Simulation summary

The (111) surface of SrYGaGeO6 in Pc was studied in r2SCAN+rVV10, where its surface energy per unit area equals 1.56 J/m2.

Within DFT-r2SCAN, the (10-1) surface of beta′-MoO3 in P21/c is found to have a surface energy per unit area of 0.62 J/m2.

Within DFT-r2SCAN, the (310) surface plane of CuAg₃Zn₂ in C2/m is found to have a surface energy per unit area of 0.99 J/m2.

Within DFT-r2SCAN, the (111) surface plane of Sc₆Ta₂C₇ in C2/m is found to have a surface energy per unit area of 1.81 J/m2.

Within r2SCAN+rVV10, the (130) surface plane of RbDy₂CuS₄ in Cmcm is found to have a surface energy per unit area of 0.62 J/m2.

The (20-21) surface of SrZr2N3 in P63mc was studied in DFT-r2SCAN, where its surface energy per unit area equals 1.47 J/m2.

The (310) surface of Al3SbP2 in Cmc21 was studied in r2SCAN+rVV10, where its surface energy per unit area equals 0.89 J/m2.

The (0001) surface of Dy2O3 in P-3m1 was studied in DFT-r2SCAN, where its surface energy per unit area equals 0.99 J/m2.

Within r2SCAN+D4, the (001) surface plane of antimony selenide bromide in P2₁/m is found to have a surface energy per unit area of 0.19 J/m2.

Within r2SCAN+rVV10, the (0001) surface plane of K₂TaSe₂ in P6₃/mmc is found to have a surface energy per unit area of 0.38 J/m2.

Within r2SCAN+U+rVV10, the (111) surface plane of copper(I) perrhenate in Fd3̄m is found to have a surface energy per unit area of 0.27 J/m2.

Within DFT-r2SCAN, the (201) surface of tetragonal YOF in P4/nmm is found to have a surface energy per unit area of 0.97 J/m2.

The (11-20) surface of Cd16PdTe16 in R3m was studied in DFT-r2SCAN (remark: perhaps lowered by a distortion), where its surface energy per unit area equals 0.42 J/m2.

Within DFT-r2SCAN, the (101) surface plane of LiAgAl₂S₄ in I4̄ is found to have a surface energy per unit area of 0.60 J/m2.

The (100) surface plane of HfCo₁₅Ga₁₆ in Fm3̄m was studied in DFT-r2SCAN, where its surface energy per unit area equals 1.86 J/m2.

Within DFT-r2SCAN, the (0001) surface plane of CuTiS₂ in R3m is found to have a surface energy per unit area of 1.05 J/m2.

Within r2SCAN+rVV10, the (112) surface plane of Ag₂Cd₇S₈ in I4̄m2 is found to have a surface energy per unit area of 0.53 J/m2.

Within DFT-r2SCAN, the (310) surface plane of Cr3Si-type Nb₃Sb is found to have a surface energy per unit area of 2.18 J/m2.

The (310) surface plane of ordered NbPtIn₀.₇₅Ga₀.₂₅ in P4̄3m was studied in DFT-PBEsol, where its surface energy per unit area equals 2.23 J/m2.

The (0001) surface of Ca2MgMoO6 in R3 was studied in DFT-r2SCAN (remark: may be polar), where its surface energy per unit area equals 1.29 J/m2.

The (110) surface plane of Li₂Ga₂GeS₆ in Fdd2 was studied in DFT-r2SCAN, where its surface energy per unit area equals 0.64 J/m2.

The (112̄3) surface plane of hcp zirconium was studied in DFT-r2SCAN, where its surface energy per unit area equals 1.93 J/m2. When Zr (α (hcp), P63/mmc) is measured, the mean surface energy is 1.9 J/m².

Within DFT-PBEsol, the (111) surface plane of Li₂NiGa in F4̄3m (no spin) is found to have a surface energy per unit area of 0.88 J/m2.

The (100) surface of TiGeSi in Fdd2 was studied in DFT-r2SCAN, where its surface energy per unit area equals 1.85 J/m2.

The (011̄3) surface plane of Ca₃Bi₂Sc₃S₄ in P3̄m1 was studied in DFT-r2SCAN, where its surface energy per unit area equals 0.60 J/m2.

The (111) surface plane of ordered PdGe₀.₅Si₀.₅ in P2₁/m was studied in DFT-r2SCAN, where its surface energy per unit area equals 1.22 J/m2.

Within DFT-r2SCAN, the (112̄3) surface plane of ZrGa₂ in P6₃/mmc (remark: perhaps lowered by a distortion) is found to have a surface energy per unit area of 1.45 J/m2.

The (012) surface of TaCoSi in Pnma (no spin) was studied in DFT-PBEsol, where its surface energy per unit area equals 3.14 J/m2.

Within r2SCAN+rVV10, the (111) surface plane of CaY₃MgInSe₈ in Pmn2₁ is found to have a surface energy per unit area of 0.67 J/m2.

The (201) surface of CuH2S4 in C2/m was studied in r2SCAN+rVV10, where its surface energy per unit area equals 0.24 J/m2.

Within DFT-r2SCAN, the (001) surface plane of BiCu₁₆Hg₇InSi₇Te₃₂ in P4̄2m is found to have a surface energy per unit area of 0.35 J/m2.

Within DFT-r2SCAN, the (011) surface of Co6GeSi in Pmmn is found to have a surface energy per unit area of 2.06 J/m2.